* HgZn2S3 [R3m], Cu substituting for Zn (site 1 of 2), 1 in 8: DFT (r2SCAN) ΔE$_{sub}$ 1.7 eV
* orthorhombic Al$_2$ZnCu$_3$(001) [#74], 6.3 Å film: DFT (r2SCAN) mean nearest-neighbour (NN) spacing 2.532 Å, film thickness (nucleus to nucleus) 4.375 Å, smallest interatomic separation 2.518 Å
* tetragonal Cu$_7$Ag [#139]: DFT (PBEsol) density of electronic states g(E) within roughly 0.2 eV on either side of the Fermi level 0.305 states/eV per atom, Voigt–Reuss–Hill shear modulus 57.06 GPa, Young's modulus (Voigt–Reuss–Hill average) 153.0 GPa, single-crystal elastic constant C11 202.7 GPa, single-crystal elastic constant C12 138.0 GPa, single-crystal elastic constant C13 140.6 GPa
* monoclinic BiLa$_6$Se$_5$ [#12]: SOGGA (remark: doubtful: it includes the strain energy of another functional's geometry) enthalpy of formation -1.8 eV/atom